Calculated properties

| compound | symmetry | functional | C$_{11}$ [GPa] | C$_{12}$ [GPa] | C$_{13}$ [GPa] | C$_{33}$ [GPa] | C$_{44}$ [GPa] |
|---|---|---|---|---|---|---|---|
| hexagonal Nb$_3$PSe$_3$ | P6$_3$/m, #176 | r²SCAN | 141 | 39.8 | 61.0 | 163 | 69.6 |